Calculated properties

| Crystal | Case | Method | Remark | E_upright/heaped − E_flat [eV] |
|---|---|---|---|---|
| a 5-atom Co cluster on bare monoclinic WO3(001) | unreacted with the surface | rev-vdW-DF2 | the same calculation in r2SCAN+rVV10 missed its lab check; an atom lies within the surface; the flat form isn't level | -0.73 |
| cluster of 4 tin atoms on a silanized, (101)-oriented α-cristobalite SiO2 substrate with 2.4 trimethylsilyloxy and 2.4 OH groups per square nanometre | non-reacted adsorption configuration | rev-vdW-DF2 | the same calculation in r2SCAN+rVV10 missed its lab check; may include a change of the surface itself | -0.06 |
| Zn_3/H:Si(100)-(2×1), each dimer atom singly H-capped | non-reacted adsorption configuration | DFT-PBEsol | the same calculation in r2SCAN+rVV10 missed its lab check | 0.13 |
| Ag_3 on ML 1T-SnS2 | non-reacted adsorption configuration | r²SCAN+rVV10 | this method missed its lab check | -0.41 |
| supported Sb_5 cluster on bare GaAs(110) | non-reacted adsorption configuration | DFT-PBEsol | the same calculation in r2SCAN+rVV10 missed its lab check; the flat form isn't level | -0.20 |
| Ru_2/m-HfO2(-111) with 2.3 terminal OH/nm² and 2.3 bridging OH/nm² | non-reacted adsorption configuration | r²SCAN+rVV10 | this method missed its lab check; rests on an intact structure that is metastable against reacting with the surface | 0.49 |
| a 3-atom Nb cluster on TiN(111), with a full layer of O in the places of the next N | unreacted with the surface | r²SCAN+rVV10 | this method missed its lab check; rests on an intact structure that is metastable against reacting with the surface; an idealized termination | 1.02 |
| a 4-atom Fe cluster on monolayer 1T-HfS2 | unreacted with the surface | rev-vdW-DF2 | the same calculation in r2SCAN+rVV10 missed its lab check | 1.10 |
| Pd_2 supported on β-Si3N4 (10-10) with 4.5 NH2 per nm² and 4.5 NH per nm² | non-reacted adsorption configuration | rev-vdW-DF2 | the same calculation in r2SCAN+rVV10 missed its lab check | 0.34 |
| Bi6 cluster on Ag(111) | non-reacted adsorption configuration | RPBE | the same calculation in r2SCAN+rVV10 missed its lab check; a larger cell may hold a lower, longer shape | 1.16 |
| 6-atom Bi cluster on a free-standing MoS2 monolayer with 1/16 of the top-layer S atoms removed | non-reacted adsorption configuration | HSE06+D3(BJ)//r²SCAN+rVV10 | the same calculation in r2SCAN+rVV10 missed its lab check; only one of the forms has an atom in the vacancy; the flat form isn't level | -3.79 |
| Co_6 cluster supported on bare rutile TiO2(110) | non-reacted adsorption configuration | rev-vdW-DF2 | the same calculation in r2SCAN+rVV10 missed its lab check; another search's cluster is lower in this method; depends on the slab's thickness | -0.71 |
| supported Zn_4 cluster on bare ZrN(100) | non-reacted adsorption configuration | r²SCAN+rVV10 | this method missed its lab check; the program warned about an electronic state | 0.52 |
| rhenium cluster (n = 2) on a monolayer MoTe2 support | non-reacted adsorption configuration | rev-vdW-DF2 | the same calculation in r2SCAN+rVV10 missed its lab check; rests on an intact structure that is metastable against reacting with the surface | -0.50 |
| manganese cluster (n = 2) on a monolayer MoSe2 support | non-reacted adsorption configuration | rev-vdW-DF2 | the same calculation in r2SCAN+rVV10 missed its lab check; rests on an intact structure that is metastable against reacting with the surface | 0.16 |
| Zn_3 supported on the 0.25 ML (2×2) phase of hcp-bound O on Ru(0001) | non-reacted adsorption configuration | RPBE | the same calculation in r2SCAN+rVV10 missed its lab check | 0.96 |